HNiS2 (Pmn2_1, no. 31) by RPA@r²SCAN => E_form -0.32 eV/atom
LaLiCdAs2 (P3m1, no. 156), -1.5% equibiaxial strain in (0001) by r2SCAN => electron effective mass m* 0.47 m₀
TiMoS2Te2 (P-6m2), on the lattice of HfMoS2Te2 by rev-vdW-DF2 (remark: doubtful: a control may not isolate what it is meant to, or may not be quite as described) => incompressibility 28 GPa
antimony sulfide, 2D slab, +1.6% uniaxial strain along the shortest lattice vector by PBEsol => E(ε) − E(0) 1.400 meV/atom, uniaxial stress (tension positive) 0.676 N/m
Hf2TaTiO8 (C222, no. 21) by HSE06 => largest atomic spin magnetic moment 0.868 μB
Sc3AuIn2 (P4/mmm, no. 123) by MACE-MPA-0 (machine-learned potential) => E_form -0.56 eV/atom
Al8As7Sb (I-42m) by HSE06 => computed direct band gap 1.938 eV
Mg2PbZnTe4 (Pm, no. 6), keeping the Mg2HgZnTe4 lattice by AK13 => harmonic mean of the directional hole effective masses 0.561 m₀
SrZnGe2O6 (R-3, no. 148) by PBEsol => minimum optical phonon frequency ω_min at the Γ point (imaginary modes negative) 94.45 cm⁻¹, mean clamped-ion dielectric constant 3.433, polarization-averaged long-wavelength refractive index 1.853, refractive index difference ne − no -0.165
ScMnNi4 (F-43m, no. 216) by AM05 => mean density of states in a window of roughly ±0.2 eV centred on EF 0.891 states/eV per atom, spin polarization around the Fermi energy -45.73 %, largest atomic spin magnetic moment 3.853 μB
Sc2Hf5ZrN8 (I4/mmm, no. 139), -1% equibiaxial strain in (110) by r2SCAN => unit-cell edge length a 6.369 Å, c-axis length 8.941 Å, mass per unit volume 10.86 g cm⁻³, mean nearest-neighbour distance 2.226 Å, smallest first-neighbour distance of scandium 2.235 Å, maximum distance from Sc to its first-shell neighbors 2.268 Å
scandium sesquisulfide (Fddd, no. 70), under 1.5 GPa pressure by r2SCAN => computed bandgap energy 1.30 eV; vs experiment: Sc2S3 (Fddd) at ambient pressure: band gap 2.8 eV